## monoclinic Ti3Si5Ge (space group C2)
DFT-HSE06 results
average DOS within approximately ±0.4 eV of the Fermi level: 0.315 states/eV per atom
energy of mixing ΔE_mix (reference states: TiSi2 and TiGe2, both in space group P6222): 11.15 meV/atom

## hexagonal Ti4AlGeN2 (space group P-6m2)
PET-OMat-S (machine-learned potential) results
Voigt–Reuss–Hill shear modulus: 95.92 GPa
Young's modulus E in the Hill approximation: 237.8 GPa
elastic stiffness constant C11: 259.6 GPa
elastic stiffness constant C12: 77.93 GPa
elastic stiffness constant C13: 107.9 GPa
elastic stiffness constant C33: 264.8 GPa

## Y2Ni2Cu3 (space group C2/m), neutral Cu-on-Y antisite, 28-atom cell
DFT (LDA) results
average DOS within approximately ±0.4 eV of the Fermi level: 0.580 states/eV per atom

## orthorhombic MoAl2 (space group Cmcm), (001) facet, 5.5 Å film
DFT-r2SCAN results
⟨d_NN⟩: 2.606 Å
height difference between the highest and lowest nuclei in the film: 3.742 Å
shortest interatomic distance: 2.574 Å

## tetragonal Ta7Mo (space group P4/mmm), Re replacing Mo, 1 in 4
DFT-HSE06 results
ΔE_sub: -0.85 eV

## tetragonal Ir3Zn (space group I4/mmm), Cd replacing Zn, 1 in 8
SOGGA results
remark: doubtful: it includes the strain energy of another functional's geometry
ΔE_sub: 1.33 eV

## monoclinic CsH2N (space group P21/m), (110) facet, 9.6 Å film
PBEsol+D3(BJ) results
remark: doubtful: it includes the strain energy of another functional's geometry
E_surf: 0.16 J m⁻²

## orthorhombic ordered In0.8Ga0.2N (space group Imm2), (100) facet, 6.9 Å film
rev-vdW-DF2 results
remark: doubtful: it includes the strain energy of another functional's geometry
E_surf: 1.55 J m⁻²

## CsK2OsO4 (space group I-4m2), Ir substituting for Os, 1 in 4
r2SCAN+D3(BJ)-ATM results
average DOS within approximately ±0.4 eV of the Fermi level: 0.315 states/eV per atom
DOS spin polarization near E_F: 95.56 %
total spin moment per cell: 5 Bohr magnetons
largest atomic spin magnetic moment: 1.020 Bohr magnetons

## 4H-tin disulfide, Sc replacing Sn, 1 in 8
HSE06+D3(BJ) results
ΔE_sub: -2.25 eV

## Fe3Ge (space group Fm-3m), Pt substituting for Fe (next to 8 Fe), 8.33% Pt
DFT-PBEsol results
average DOS within approximately ±0.4 eV of the Fermi level: 0.964 states/eV per atom
DOS spin polarization near E_F: -9.29 %
total spin moment per cell: 19.09 Bohr magnetons
largest atomic spin magnetic moment: 2.550 Bohr magnetons

## TiRu2Ge, film with its surfaces parallel to the (110) planes, about 8 Å thick
DFT-HSE06 results
average DOS within approximately ±0.2 eV of the Fermi level: 0.286 states/eV per atom

## orthorhombic TiCu2Ni3 (space group Imm2)
DFT-r2SCAN results
average DOS within approximately ±0.4 eV of the Fermi level: 0.704 states/eV per atom
Voigt–Reuss–Hill shear modulus: 85.17 GPa
Young's modulus E in the Hill approximation: 222.4 GPa
energy of mixing ΔE_mix (reference states: TiCu5 and TiNi5, both in space group F-43m): 5.962 meV/atom
Poisson's ratio (Hill): 0.305
polycrystalline longitudinal sound velocity: 6.074 km s⁻¹

## tetragonal YFe4Si2 (space group P42/mnm), (100) facet, 3.5 Å film
HISS results
remark: doubtful
DOS spin polarization near E_F: -8.98 %

## monoclinic RuBiSb (space group P21/c), (010) facet, 6.8 Å film
r2SCAN+rVV10 results
electron affinity χ: 4.59 eV

## SrAu2SiTe3Se (space group P1)
DFT (LDA) results
directional harmonic mean hole mass ⟨1/m_h*⟩⁻¹: 0.564 m_e

## monoclinic ordered Hf0.5Ti0.5S2 (space group P21), (100) facet, 17.4 Å film
DFT-HSE06 results
ionization energy: 6.63 eV

## NiCuC4N4, free-standing 2D crystal
DFT-r2SCAN results
ionization energy: 6.57 eV

## TaCo2Ni, film with its surfaces parallel to the (0001) planes, about 12 Å thick (on the ordered crystal's own axes)
DFT-HSE06 results
average DOS within approximately ±0.2 eV of the Fermi level: 0.227 states/eV per atom
DOS spin polarization near E_F: 6.20 %
largest atomic spin magnetic moment: 1.482 Bohr magnetons

## Hf2CrN3 (space group Immm), (010) surface, 8.9 Å film
DFT-r2SCAN results
calculated band gap: 0.00 eV

## orthorhombic ordered RhAl1.5In1.5 (space group Pmc21)
DFT-PBEsol results
average DOS within approximately ±0.4 eV of the Fermi level: 0.357 states/eV per atom
energy of mixing ΔE_mix (reference states: RhIn3 and RhAl3, both in space group Pnma): 49.79 meV/atom

## trigonal VMoP2 (space group P-3m1), (10-10) facet, 5.4 Å film
DFT-r2SCAN results
average DOS within approximately ±0.2 eV of the Fermi level: 0.656 states/eV per atom

## monoclinic Pd2AuAgSn4 (space group P2/m)
r2SCAN+SOC results
average DOS within approximately ±0.4 eV of the Fermi level: 0.352 states/eV per atom

## orthorhombic Ba6Au2Al (space group Fmmm), (100) facet, 11.4 Å film
DFT-r2SCAN results
⟨d_NN⟩: 3.340 Å
height difference between the highest and lowest nuclei in the film: 8.860 Å
shortest interatomic distance: 3.255 Å